{"formula": "one Ti atom on free-standing monolayer 1T-TiS2 with one S vacancy in the upper face", "case": "at the transition state for passing through", "xc": "r2SCAN+rVV10", "energy cost of deforming the sheet [eV]": 3.79}
{"formula": "fully strained (unrelaxed in-plane) epitaxial Ru layer on Nb(110)", "case": "2 ML coverage", "xc": "r2SCAN+rVV10", "Φ [eV]": 4.79, "d_min(first layer–Nb_sub) [angstrom]": 2.66, "average Bader charge of the first-layer atoms [e]": -0.35, "surface-layer spin moment per atom, magnitude, from Hirshfeld analysis [μB]": 0.92, "d-band center of the top layer relative to the Fermi level [eV]": -1.25}
{"formula": "gaseous Ni(CO)2(CNMe)⁻", "case": "doublet, anion of: dicarbonyl(methyl isocyanide)nickel", "xc": "ωB97X-D3(BJ)", "shortest centre–ligand Ni–C bond distance [angstrom]": 1.760, "maximum Ni–C distance (central atom to ligand) [angstrom]": 1.812, "smallest C–Ni–C valence angle [degrees]": 120, "largest carbon–nickel–carbon bond angle [degrees]": 121}
{"formula": "aqueous ligand substitution [BiCl4(H2O)2]⁻ + Cl⁻ → [BiCl5(H2O)]²⁻ + H2O", "xc": "ωB97M-V/SMD//B3LYP-D4 with 12 explicit outer waters plus a DLPNO-CCSD(T) correction found without them", "remark": "the same calculation in ωB97M-V/SMD missed its lab check; the method's mean absolute error on like measurements is 2.3 log units; a species may have a lower form", "binding constant expressed as log10 K at 25 °C": -0.4}
{"formula": "surface decomposition of SiHF2* to SiF2* + H* on the Si termination of Mo3Si(110)", "xc": "rev-vdW-DF2", "remark": "this method missed its lab check", "activation barrier relative to the adsorbed reactant [eV]": 0.40}
{"formula": "free-standing wurtzite (P6_3mc) GaN(11-20) slab with 10 cation layers", "case": "with 1 adsorbed HCl per face in a 29 Å² surface unit cell", "xc": "r2SCAN+rVV10", "remark": "not checked against measurements", "CN_eff (cation layer 1 from the surface, two-face average)": 3.4, "CN_eff (cation layer 2 from the surface, two-face average)": 4.0, "CN_eff (cation layer 3 from the surface, two-face average)": 4.0, "CN_eff (cation layer 4 from the surface, two-face average)": 4.0, "CN_eff (cation layer 5 from the surface, two-face average)": 4.0}
{"formula": "amorphous Al2O3 surface at a coverage of 7.2 OH per nm²", "case": "surface Al atom (bonded to 4 O; 3.0 Å below the adsorbate-free surface's top heavy atom) beside reacted W(NtBu)2(NMe2)2 (turned into C12H31N4W (with H from the slab, on O)), θ = 0.45 nm⁻²", "xc": "HSE06 ΔSCF on r2SCAN+rVV10 geometries", "remark": "its lab check passed, but had no case like this; one small patch, and a learned potential made the glass; the surface is metastable, as it has a lower form; its calibration, in a metal, may not carry over; other products may be lower", "Al 2p3/2 binding energy (referenced to the vacuum level of the adsorbate-free surface, calibrated to one measured line) [eV]": 79.31}
{"formula": "rhombohedral PZT 50/50", "sg": "#160", "case": "Sn incorporated on the Zr sublattice", "xc": "DFT-HSE06", "remark": "this charge state isn't settled", "Sn–O nearest-neighbour bond length for charge +4 [angstrom]": 1.99, "distance of the Sn atom from the lattice site, charge +4 [angstrom]": 0.37, "Sn–O nearest-neighbour bond length for charge 0 [angstrom]": 2.02, "distance of the Sn atom from the lattice site, charge 0 [angstrom]": 0.12, "Sn–O nearest-neighbour bond length for charge -2 [angstrom]": 2.13, "distance of the Sn atom from the lattice site, charge -2 [angstrom]": 0.22}
{"formula": "ZrTe3", "sg": "P21/m", "case": "r2SCAN structure, axes b < a < c", "xc": "LAK", "remark": "without dispersion, so weakly bound layers or chains may lie too far apart", "vF (Fermi-surface average) [×10⁵ m/s]": 5.16}
{"formula": "bare Mo(110) slab", "case": "C atom (in C11H13Hf; bonded to 2 C and Hf, and to 2 Mo of the surface) of reacted HfCp2Me2 (split into C11H13Hf (on Mo) and CH3 (on Mo)), θ = 0.89 nm⁻²", "xc": "PBEsol ΔSCF on r2SCAN+rVV10 geometries", "remark": "its lab check passed, but had no case like this; other products may be lower", "C 1s binding energy (referenced to the Fermi level, calibrated to one measured line) [eV]": 284.32}
{"formula": "gas-phase reaction Fe(Me-amd)2 + H2O → Fe(OH)(Me-amd) + HMe-amd", "case": "Me-amd: N,N'-dimethylacetamidinato", "xc": "PBE0-D3(BJ)", "remark": "not checked against measurements; a ground state's spin is unsure", "reaction enthalpy at 298 K [kJ/mol]": 32.9, "reaction entropy at 298 K and 1 bar [J/(mol K)]": 34}
{"formula": "reactant complex of the gas-phase reaction Hf(CH3)2Cp2 + Si(OH)(CH3)(OSiH3)2 → Hf(OSi(CH3)(OSiH3)2)(CH3)Cp2 + CH4", "case": "singlet; second reactant: a molecular model of a silanol beside a methyl; surface modeled: a low-k organosilicate", "xc": "ωB97X-D3(BJ)", "entropy minus the summed entropies of the isolated reactants, all at 1 bar and 298 K [J/(mol K)]": -195.2, "sum of Hirshfeld charges on the atoms of the first reactant [e]": 0.04}